crystal  case  theory  length of the new C-La bond in the product [Å]
(10-10) LaCl3 surface  ligand transfer Cl* + Zn(C2H5)2 → C2H5* + ZnCl(C2H5), which hands C2H5 to a top La atom (originally bonded to 8 Cl), A = 1.96 nm² per surface cell  r2SCAN+rVV10  2.66